Simulation summary

## Pd$_6$FeMn (space group P4/mmm), on the lattice of MnFeNi6
GGA-PBEsol results
net magnetic moment μ: 1.00 Bohr magnetons per atom

## SnMnCu$_2$ (space group Cmcm), -0.75% biaxial strain in the (100) plane
r²SCAN results
net magnetic moment μ: 0.99 Bohr magnetons per atom
experiment: unstrained SnMnCu2 (Fm-3m): saturation moment per atom 1.02 μB

## AgNiCo$_2$ (space group R3m)
vdW-DF-C09 results
net magnetic moment μ: 0.95 Bohr magnetons per atom

## CrInBr$_3$ (space group P2$_1$/c), -1.5% biaxial strain in the (001) plane
r2SCAN+rVV10 results
net magnetic moment μ: 0.80 Bohr magnetons per atom

## Cu$_3$Co$_2$ (space group R$\bar{3}$m)
GGA-PBEsol results
net magnetic moment μ: 0.61 Bohr magnetons per atom

## CoIr (space group P4mm)
r²SCAN results
net magnetic moment μ: 1.11 Bohr magnetons per atom

## MnCuSb (space group I$\bar{4}$m2), +2% biaxial strain in the (001) plane
WC results
net magnetic moment μ: 0.00 Bohr magnetons per atom

## Fe3PtCo (space group P4mm)
GGA-PBEsol results
remark: doubtful
net magnetic moment μ: 2.04 Bohr magnetons per atom

## TaCrSe$_4$, freestanding sheet, +1.6% uniaxial strain along a shortest lattice vector
GGA-PBEsol results
net magnetic moment μ: 0.43 Bohr magnetons per atom

## W$_2$CrTlO$_8$ (space group P$\bar{3}$m1)
PBE+U results
net magnetic moment μ: 0.25 Bohr magnetons per atom

## SmLa (space group R-3m)
RPBE results
net magnetic moment μ: 3.43 Bohr magnetons per atom

## Bi$_5$NiHf$_{10}$ (space group I422)
GGA-PBE results
net magnetic moment μ: 0.00 Bohr magnetons per atom

## Bi$_2$PrO$_4$Br (space group P4/mmm), on the lattice of PrBi2O4I
r²SCAN results
net magnetic moment μ: 0.24 Bohr magnetons per atom

## NiAs-type MnSb (space group P63/mmc)
GGA-PBE results
net magnetic moment μ: 1.60 Bohr magnetons per atom
experiment: saturation moment per atom 1.75 μB (NiAs type, extrapolated to 0 K)

## V3Fe3Co2 (space group P-4m2), +1% biaxial strain in the (001) plane
r²SCAN results
remark: doubtful
net magnetic moment μ: 1.10 Bohr magnetons per atom

## TaCrN2 (space group P-6m2)
GGA-PBEsol results
net magnetic moment μ: 0.19 Bohr magnetons per atom